Calculations on a surface Mo atom (bonded to 10 Mo, and to N of the adsorbate; level with the adsorbate-free surface's top heavy atom; one of 3 alike) beside intact adsorbed N2O on Mo(110) (clean surface) (coverage 0.89 per nm²) with PBEsol ΔSCF on r2SCAN+rVV10 geometries (remark: at best metastable, as a reacted form is lower) yield a Mo 3d5/2 BE (vs. E_F, one-point calibration to experiment) of 227.79 eV and a Mo 3d5/2 CLS relative to the substrate component of -0.11 eV.